| Crystal | Space group | Case | Functional | Computed smallest direct gap [eV] |
|---|---|---|---|---|
| rhombohedral BaLa2TiO6 | R32 | at a pressure of 4 GPa | r2SCAN0 | 4.539 |